* gaseous As(CF3), name: (trifluoromethyl)arsenic: ωB97M-V without VV10//ωB97X-D3(BJ) dipole moment 1.93 D
* gaseous AuMe(C2H4): PBE0-D3(BJ) dipole moment 3.11 D, HOMO energy -6.72 eV, theoretical HOMO-LUMO gap 5.41 eV, zero-point energy 234.6 kJ/mol, standard entropy at 298 K 343 J/(mol K), harmonic wavenumber of the strongest infrared band 3036 cm-1